Simulation summary

Calculations on NbMoS4 in Pmma (at 2 GPa) with r2SCAN (remark: doubtful) yield a near-Fermi-level density of states (DOS, window half-width ≈ 0.4 eV) of 0.431 states/eV per atom. With r2SCAN, we obtain for Ta<sub>3</sub>AlC<sub>2</sub> MAX phase ((0001) biaxial strain, ε = +3.6%) a near-Fermi-level density of states (DOS, window half-width ≈ 0.4 eV) of 0.289 states/eV per atom, a total energy per atom referenced to zero strain of 46.28 meV/atom and an average of the two in-plane principal stresses (tension taken as positive) of 13.70 GPa. With PBEsol, we obtain for Co2AsSb in Cm a near-Fermi-level density of states (DOS, window half-width ≈ 0.4 eV) of 0.644 states/eV per atom. Calculations on W3Nb3Al2C4 in P3m1 (on the lattice of Ti3Nb3Al2C4) with r2SCAN yield a near-Fermi-level density of states (DOS, window half-width ≈ 0.4 eV) of 0.471 states/eV per atom. Calculations on PtBi2 in P31m with PBE+D3(BJ) yield a near-Fermi-level density of states (DOS, window half-width ≈ 0.4 eV) of 0.425 states/eV per atom. With PBEsol, we obtain for hexagonal MnPtGe in P6<sub>3</sub>/mmc (spin polarization neglected) (remark: doubtful) a near-Fermi-level density of states (DOS, window half-width ≈ 0.4 eV) of 1.589 states/eV per atom. With PBE, we obtain for monoclinic Au<sub>10</sub>CdSn in C2 ((001) biaxial strain, ε = +0.75%) a near-Fermi-level density of states (DOS, window half-width ≈ 0.4 eV) of 0.294 states/eV per atom, a total energy per atom referenced to zero strain of 0.688 meV/atom and an average of the two in-plane principal stresses (tension taken as positive) of 1.031 GPa. With r2SCAN+D3(BJ), we obtain for TaMo3S5Te3 in Pm (+2.4% uniaxial strain along [100]) a near-Fermi-level density of states (DOS, window half-width ≈ 0.4 eV) of 0.278 states/eV per atom. Calculations on trigonal RuZrMo<sub>4</sub>N<sub>6</sub> in P3m1 (+1% uniaxial deformation along [1-100]) with PBE yield a near-Fermi-level density of states (DOS, window half-width ≈ 0.4 eV) of 0.552 states/eV per atom, a total energy per atom referenced to zero strain of 0.979 meV/atom and a longitudinal stress in uniaxial tension (+) or compression (−) of 3.296 GPa. Calculations on hexagonal Laves phase ScFe<sub>2</sub> (ferromagnetic order) with r2SCAN yield a near-Fermi-level density of states (DOS, window half-width ≈ 0.4 eV) of 0.561 states/eV per atom, a spin polarization near E<sub>F</sub> of -15.50 % and a maximum spin magnetic moment on a single atom of 2.290 Bohr magnetons. With rev-vdW-DF2, we obtain for trigonal Ga<sub>2</sub>NI in P3m1 a near-Fermi-level density of states (DOS, window half-width ≈ 0.4 eV) of 0.313 states/eV per atom. Calculations on monoclinic TiV<sub>3</sub>O<sub>8</sub> in P2/m ((001) biaxial strain, ε = -0.5%) with rSCAN yield a near-Fermi-level density of states (DOS, window half-width ≈ 0.4 eV) of 0.395 states/eV per atom, a spin polarization near E<sub>F</sub> of 99.46 % and a maximum spin magnetic moment on a single atom of 1.308 Bohr magnetons. Calculations on Pd8In2Se in P4/mmm (+4.5% shear strain between [100] and [001]) with LDA yield a near-Fermi-level density of states (DOS, window half-width ≈ 0.4 eV) of 0.360 states/eV per atom, a total energy per atom referenced to zero strain of 7.666 meV/atom and a σ<sub>shear</sub> of 3.535 GPa. With PBE, we obtain for tetragonal trimolybdenum phosphide (Mo<sub>3</sub>P) in I-42m a near-Fermi-level density of states (DOS, window half-width ≈ 0.4 eV) of 0.713 states/eV per atom. Calculations on hexagonal EuYRu<sub>4</sub>Al<sub>6</sub> in P6/mmm (+2.25% shear, axes [1-100] and [0001]) with PBEsol yield a near-Fermi-level density of states (DOS, window half-width ≈ 0.4 eV) of 1.073 states/eV per atom, a spin polarization near E<sub>F</sub> of 25.60 %, a maximum spin magnetic moment on a single atom of 6.423 Bohr magnetons, a total energy per atom referenced to zero strain of 1.906 meV/atom and a σ<sub>shear</sub> of 1.597 GPa. With LAK, we obtain for trigonal ScTaInC in P3m1 (P3m1 atomic arrangement with 33% mixed pairs) a near-Fermi-level density of states (DOS, window half-width ≈ 0.4 eV) of 0.268 states/eV per atom. Calculations on trigonal TaWSe<sub>2</sub>Te<sub>2</sub> in P3m1 with r2SCAN (remark: doubtful) yield a near-Fermi-level density of states (DOS, window half-width ≈ 0.4 eV) of 0.438 states/eV per atom. Calculations on trigonal CuZnO<sub>2</sub> in P3m1 with PBEsol yield a near-Fermi-level density of states (DOS, window half-width ≈ 0.4 eV) of 0.638 states/eV per atom, a spin polarization near E<sub>F</sub> of -5.22 %, a polycrystalline shear modulus in the Voigt-Reuss-Hill approximation of 26.23 GPa, an aggregate Young's modulus Y (VRH) of 74.26 GPa, a c<sub>11</sub> of 184.9 GPa and a c<sub>12</sub> of 130.0 GPa. With r2SCAN, we obtain for HfMo3Te8 in Pm a near-Fermi-level density of states (DOS, window half-width ≈ 0.4 eV) of 0.467 states/eV per atom. With r2SCAN, we obtain for trigonal LiPdGaCl<sub>6</sub> in P-31c a near-Fermi-level density of states (DOS, window half-width ≈ 0.4 eV) of 0.496 states/eV per atom. Calculations on Ba2FeNbO6 in P4/mmm (P4/mmm order with 33% unlike pairs) with WC (remark: not the ground state) yield a near-Fermi-level density of states (DOS, window half-width ≈ 0.4 eV) of 0.213 states/eV per atom, a spin polarization near E<sub>F</sub> of -38.01 % and a maximum spin magnetic moment on a single atom of 3.374 Bohr magnetons. Calculations on orthorhombic SnReS<sub>4</sub> in Imma with PBEsol yield a near-Fermi-level density of states (DOS, window half-width ≈ 0.4 eV) of 0.589 states/eV per atom and a maximum spin magnetic moment on a single atom of 0.000 Bohr magnetons. With PBE, we obtain for hexagonal HfZrNi<sub>2</sub>Al<sub>2</sub> in P-62m a near-Fermi-level density of states (DOS, window half-width ≈ 0.4 eV) of 0.522 states/eV per atom. Calculations on trigonal HfV<sub>2</sub>Si<sub>3</sub>C<sub>6</sub> in P31m with RPBE yield a near-Fermi-level density of states (DOS, window half-width ≈ 0.4 eV) of 0.442 states/eV per atom.